{"formula": "Ba2Bi2O7(100) surface", "sg": "Imma", "case": "against: TiO2", "xc": "r2SCAN+rVV10", "E_vac − E_VBM (semilocal DFT) [eV]": 4.86, "electron affinity χ from a semilocal functional [eV]": 4.24}
{"formula": "AlTi4Ge2AsO16(001) surface", "sg": "Pmma", "case": "against: TiO2", "xc": "r2SCAN+rVV10", "E_vac − E_VBM (semilocal DFT) [eV]": 7.92, "electron affinity χ from a semilocal functional [eV]": 6.28}
{"formula": "Na2LiAgP2O7(001) surface", "sg": "C222_1", "xc": "r2SCAN+rVV10", "E_vac − E_VBM (semilocal DFT) [eV]": 5.74, "electron affinity χ from a semilocal functional [eV]": 2.35}
{"formula": "KCuSe(11-24) surface", "sg": "P6_3/mmc", "xc": "r2SCAN+rVV10", "remark": "about 0.4 eV less on a face of like energy", "E_vac − E_VBM (semilocal DFT) [eV]": 3.07, "electron affinity χ from a semilocal functional [eV]": 2.43}
{"formula": "Sr3Bi8CdO24(0001) surface", "sg": "P-31m", "xc": "r2SCAN+rVV10", "E_vac − E_VBM (semilocal DFT) [eV]": 8.16, "electron affinity χ from a semilocal functional [eV]": 6.86}
{"formula": "aluminium phosphide(001) surface", "sg": "Pbca", "case": "against: water", "xc": "r2SCAN+rVV10", "remark": "about 0.3 eV less on a face of like energy", "E_vac − E_VBM (semilocal DFT) [eV]": 6.09, "electron affinity χ from a semilocal functional [eV]": 3.77}
{"formula": "dysprosium orthotantalate(010) surface", "sg": "C2/c", "case": "atoms: as cut, against: InP", "xc": "r²SCAN", "remark": "4f levels left out", "E_vac − E_VBM (semilocal DFT) [eV]": 7.77, "electron affinity χ from a semilocal functional [eV]": 3.14, "E_CBM − E_CBM(InP) at the semi-local DFT level [eV]": 1.19, "semilocal valence band offset (hole barrier) from InP [eV]": 2.41, "minimum band offset relative to InP (semilocal DFT) [eV]": 1.19}
{"formula": "NbO(AsO4)", "sg": "P4/n", "case": "(001) surface plane", "xc": "r2SCAN+rVV10", "E_vac − E_VBM (semilocal DFT) [eV]": 9.57, "electron affinity χ from a semilocal functional [eV]": 6.01}
{"formula": "indium oxide hydroxide(010) surface", "sg": "Pmn2_1", "xc": "r2SCAN+rVV10", "remark": "about 1.2 eV more on a face of like energy", "E_vac − E_VBM (semilocal DFT) [eV]": 5.56, "electron affinity χ from a semilocal functional [eV]": 2.89}
{"formula": "Na3TlF6(001) surface", "sg": "P2_1/c", "xc": "r2SCAN+rVV10", "remark": "about 0.9 eV more on a face of like energy", "E_vac − E_VBM (semilocal DFT) [eV]": 7.94, "electron affinity χ from a semilocal functional [eV]": 3.68}
{"formula": "PaO2(OH)·3H2O(001) surface", "sg": "P-1", "xc": "r2SCAN+rVV10", "E_vac − E_VBM (semilocal DFT) [eV]": 6.42, "electron affinity χ from a semilocal functional [eV]": 2.94}
{"formula": "Ga3Al2O6(AsO4)", "sg": "R-3", "case": "(0001) surface plane", "xc": "r2SCAN+rVV10", "E_vac − E_VBM (semilocal DFT) [eV]": 9.58, "electron affinity χ from a semilocal functional [eV]": 6.66}
{"formula": "Rb2HfSI4(110) surface", "sg": "P4/mmm", "case": "against: water", "xc": "r2SCAN+rVV10", "remark": "from the mean of two faces 0.8 eV apart; about 1.2 eV less on a face of like energy; a learned potential puts a cut that couldn't be used 0.06 J/m² lower", "E_vac − E_VBM (semilocal DFT) [eV]": 6.15, "electron affinity χ from a semilocal functional [eV]": 3.82}
{"formula": "LiCaTeI", "sg": "P-3m1", "case": "(0001) surface, against: InP", "xc": "r2SCAN+rVV10", "E_vac − E_VBM (semilocal DFT) [eV]": 6.22, "electron affinity χ from a semilocal functional [eV]": 3.07}
{"formula": "Al2Te2Se(10-1) surface", "sg": "Cc", "case": "against: water", "xc": "r2SCAN+rVV10", "E_vac − E_VBM (semilocal DFT) [eV]": 6.08, "electron affinity χ from a semilocal functional [eV]": 3.63}
{"formula": "Ra2P2S6(0001) surface", "sg": "P-3m1", "xc": "r2SCAN+rVV10", "E_vac − E_VBM (semilocal DFT) [eV]": 5.53, "electron affinity χ from a semilocal functional [eV]": 3.29}